DFT results

According to DFT-r2SCAN, MnNiGe (P6̄2m) has a net moment of 1.18 μB per atom.